{"formula": "hydroxylated α-cristobalite SiO2(101) with 4.9 single silanols per nm²", "case": "reaction O-VO(OiPr)2* + H2O + H2O → O-VO(OH)(OiPr)* + iPrOH + H2O (co-reactant's ligand exchange; following O-H* + VO(OiPr)3 → O-VO(OiPr)2* + iPrOH; the grafted V is bonded to one O of the surface), in-plane supercell area 1.63 nm²", "xc": "r2SCAN+rVV10", "remark": "not checked against measurements", "pre-reaction co-adsorption energy of both molecules, negative for binding [eV]": -1.38, "net reaction energy including product desorption, from separated reactants to separated products [eV]": 0.41, "ΔE_rxn from the separated reactants to the separated products, at the most favourable site found [eV]": 0.29, "ΔE_rxn from the separated reactants to the adsorbed products, prior to desorption [eV]": -0.90, "desorption energy E_des of both volatile products [eV]": 1.31}